First-principles data

formula & symmetry & case & method & remark & result & measured \\
\hline
ordered In$_{0.5}$Ga$_{0.5}$Sb & Pmn2$_{1}$ & substitutional aluminum impurity at the indium site (site 2 of 2), substituted fraction x = 1/8 & r2SCAN50 & - & calculated largest spacing between adjacent energy levels near the Fermi level 2.884 eV; calculated HOMO-LUMO gap 2.884 eV & undoped In0.5Ga0.5Sb (alloy, F-43m): band gap = 0.34 eV \\
Y$_{3}$RhGa$_{3}$Sn$_{2}$ & - & (10-10)-oriented film, ≈12-Å-thick layer with the outermost Sn substituted by Pb, indices in the ordered crystal's lattice basis & HSE12s & - & electronic DOS in a window of about ±0.2 eV centered on the Fermi energy 0.454 states/eV per atom & - \\
anticotunnite Cs$_{2}$S & - & - & DFT-HSE06 & - & calculated bandgap 3.08 eV & - \\
MgVO$_{3}$ & Cmcm & substitutional bismuth impurity at the vanadium site, substituted fraction x = 1/8 & r2SCAN+rVV10 & - & calculated largest spacing between adjacent energy levels near the Fermi level 0.962 eV; calculated HOMO-LUMO gap 0.718 eV & - \\
Mg$_{3}$Cd$_{2}$Zn$_{3}$Se$_{8}$ & Pm & substitutional antimony impurity at the selenium site (site 7 of 8), substituted fraction x = 1/16 & DFT-r2SCAN & doubtful: the moment doesn't fit the electron count, so bands are partly filled on this k-mesh & total spin magnetic moment of the cell 0.778 Bohr magnetons; maximum spin magnetic moment on a single atom 0.277 Bohr magnetons & - \\
B1 InAs & - & substitutional silicon impurity at the arsenic site, 6.25% Si doping & DFT-PBEsol & - & electronic DOS in a window of about ±0.4 eV centered on the Fermi energy 0.543 states/eV per atom & - \\
Sc2VFeO6 & P21/c & - & DFT-r2SCAN & - & electronic DOS in a window of about ±0.4 eV centered on the Fermi energy 0.459 states/eV per atom; spin polarization near E$_{F}$ -8.64 %; maximum spin magnetic moment on a single atom 3.941 Bohr magnetons; energy relative to the composition-weighted average of ScVO$_{3}$ and ScFeO$_{3}$ in their Pnma forms 1.853 meV atom⁻¹ & - \\
InGaNAs & R3m & (11-20) surface, 5.6 Å film & DFT (LDA) & - & EA 4.78 eV & - \\